DFT results

At the PBEsol on rescaled RPBE geometries level, the I–vacancy complex in Ni in No. 225 (FM, with equilibrium vacancies, at 1 bar I2, compound formation neglected) (remark: not checked against measurements) shows a log10 of the solubility in I atoms per host atom (100 °C) of -31.1, a log10 of the solubility in I atoms per host atom (400 °C) of -19.3 and a log10 of the solubility in I atoms per host atom (800 °C) of -13.8.
According to RPBE on rescaled r2SCAN geometries, interstitial I in Ni3Al in Pm-3m (I takes a site of Al and pushes that atom out, under 1 bar of I2, if no compound forms) (remark: not checked against measurements; run without spin, though r2SCAN would give the crystal moments; the lowest interstitial has a host atom off its site, which may take a high barrier to reach; in the undisturbed crystal it would dissolve less, bind to vacancies much more strongly and perhaps move faster; the small cell strains the interstitial, raising its energy) has a log10 of the solubility in I atoms per host atom (100 °C) of -86.1, a log10 of the solubility in I atoms per host atom (400 °C) of -49.3 and a log10 of the solubility in I atoms per host atom (800 °C) of -32.1.